Calculated properties

Within DFT (PBE), S at the N position (site 2 of 7) in Al2Sc2Y3N7 (R3m) (1 in every 21 substituted) (remark: doubtful) is found to have a ΔE_sub of 0.05 eV. Within Stillinger-Weber (force field), ZnHg3S2Te2 (Cm) is found to have a mean atomic volume of 27.6 Å3/atom. Within optB88-vdW, Ga2TeSe (P63mc) is found to have an average electron effective mass of 0.08 m0. Within DFT (PBEsol), AlTa (P4/mmm) is found to have a mean atomic volume of 16.4 Å3/atom.